DFT results

According to PBEsol, Cu2 Ga1 O4 Sc1 [P-3m1, trigonal] (superlattice period 1 + 1) has a static dielectric constant of 12.0. At the r²SCAN+rVV10 level, a sheet of Cr2Se2Te (two layers, turned 180°, Te over Se) (remark: doubtful) shows an electron affinity χ of 5.54 eV. According to PBEsol, Ge2 Ni1 Pt1 Zr2 [P-4m2, tetragonal] (superlattice period 1 + 1) has a harmonic mean of the directional hole effective masses of 0.480 m₀, a shear modulus (VRH average) of 73.93 GPa and a VRH Young's modulus of 191.2 GPa. At the PBE level, As1 In4 P2 Sb1 [P-4m2, tetragonal] (superlattice period 1 + 1) shows a ρ_calc of 5.035 g/cm3, an average nearest-neighbour interatomic distance of 2.650 Å, a length of lattice vector a of 4.374 Å, a unit-cell parameter c of 12.38 Å, an average distance between Sb and its 4 nearest neighbours of 2.810 Å and an average distance between As and its 4 nearest neighbours of 2.675 Å.